Calculated properties

MnSe(100)/GeSe(001) by r2SCAN+rVV10 with HSE06 band edges => valence-band edge of the film above that of the substrate 0.11 eV, conduction-band edge of the film above that of the substrate 0.98 eV
BaSiO$_{3}$(001)/Pb$_{2}$O$_{3}$(10$\bar{2}$) by r2SCAN+rVV10 with HSE06 band edges => valence-band edge of the film above that of the substrate -0.84 eV, conduction-band edge of the film above that of the substrate 3.63 eV
Fm-3m PbSe(100) on P63mc AlN(10-10) by r2SCAN+rVV10 with HSE06 band edges => valence-band edge of the film above that of the substrate 2.16 eV
rhombohedral Ga$_{2}$O$_{3}$(0001)/SeO$_{2}$(100) by r2SCAN+rVV10 with HSE06 band edges => valence-band edge of the film above that of the substrate 2.82 eV, conduction-band edge of the film above that of the substrate 2.43 eV
BaCu$_{2}$O$_{2}$(001)/ZnSe(100) by r2SCAN+rVV10 with HSE06 band edges => valence-band edge of the film above that of the substrate -0.31 eV, conduction-band edge of the film above that of the substrate -0.07 eV
Fm-3m KI(110) on I-42d CuInSe2(110) by r2SCAN+rVV10 with HSE06 band edges => valence-band edge of the film above that of the substrate -1.69 eV, conduction-band edge of the film above that of the substrate 2.28 eV
BaSrTi$_{2}$O$_{6}$(100) [perovskite (110)]/trigonal Si$_{3}$N$_{4}$(10$\bar{1}$0) by r2SCAN+rVV10 with HSE06 band edges => valence-band edge of the film above that of the substrate -1.67 eV, conduction-band edge of the film above that of the substrate -4.50 eV
Bi$_{4}$Ge$_{3}$O$_{12}$(100)/SnO(001) by r2SCAN+rVV10 with HSE06 band edges => valence-band edge of the film above that of the substrate -3.06 eV
P(010)/SmSF(001) by r2SCAN+rVV10 with HSE06 band edges (remark: 4f levels left out) => valence-band edge of the film above that of the substrate 2.24 eV, conduction-band edge of the film above that of the substrate 0.59 eV
I4/mmm La2O2Te(103) on Amm2 KNbO3(010) by r2SCAN+rVV10 with HSE06 band edges => valence-band edge of the film above that of the substrate 2.72 eV, conduction-band edge of the film above that of the substrate 2.05 eV
Ge$_{2}$Sb$_{2}$Te$_{5}$(0001)/DyCl$_{3}$(010) by r2SCAN+rVV10 with HSE06 band edges (remark: 4f levels left out) => valence-band edge of the film above that of the substrate 3.67 eV, conduction-band edge of the film above that of the substrate -0.78 eV
R-3 CrI3(0001) on Fm-3m Rb2Te(111) by r2SCAN+rVV10 with HSE06 band edges => valence-band edge of the film above that of the substrate -0.81 eV, conduction-band edge of the film above that of the substrate -1.86 eV
LaSF(001)/YCuS$_{2}$(100) by r2SCAN+rVV10 with HSE06 band edges => valence-band edge of the film above that of the substrate -1.08 eV, conduction-band edge of the film above that of the substrate -1.37 eV
Bi$_{2}$GeTe$_{4}$(0001)/AlN(11$\bar{2}$0) by r2SCAN+rVV10 with HSE06 band edges => valence-band edge of the film above that of the substrate 1.29 eV
CdZnTe$_{2}$(100) [zincblende (110)]/ErNiSb(110) by r2SCAN+rVV10 with HSE06 band edges (remark: 4f levels left out) => valence-band edge of the film above that of the substrate -1.23 eV, conduction-band edge of the film above that of the substrate -0.10 eV
TbN(100)/La$_{2}$SiO$_{5}$(100) by r2SCAN+rVV10 with HSE06 band edges (remark: 4f levels left out) => valence-band edge of the film above that of the substrate 3.22 eV, conduction-band edge of the film above that of the substrate -2.29 eV